Computed values

orthorhombic RhSi₂ (Cmce), neutral missing silicon atom (v(Si)) (4-fold site), 48-atom cell, Si-rich / HSE06 hybrid DFT (remark: doubtful: it includes the strain energy of another functional's geometry) / E_form 1.99 eV
monoclinic In₄N₃P (Pm), arsenic atom occupying a nitrogen lattice site (As(N)) (site 2 of 3), 1 in 12 / DFT-LDA (remark: doubtful: it includes the strain energy of another functional's geometry) / substitutional energy 1.04 eV
red lead (Pb₃O₄), selenium atom occupying an oxygen lattice site (Se(O)) (site 2 of 2), 1 in 16 / r2SCAN meta-GGA / substitutional energy 2.15 eV
HgKSe, (001) surface slab, about 7 Å thick (on the ordered crystal's own axes) / DFT-LDA / CBM depth below vacuum 2.66 eV